Within r2SCAN with spin–orbit coupling, GeIr$_{2}$SiV$_{2}$ (Pm) is found to have a valence-band spin-splitting energy of 0.00 meV, an α (VB spin splitting) of 0.05 eV Å and a spin-splitting energy ΔE (CB) of 0.00 meV.
PbYInCl6 (P-31c) was studied in r2SCAN with spin–orbit coupling, where its valence-band spin-splitting energy equals 0.00 meV, its α (VB spin splitting) equals 0.00 eV Å, its spin-splitting energy ΔE (CB) equals 0.00 meV and its linear spin-splitting coefficient of the conduction band equals 0.00 eV Å.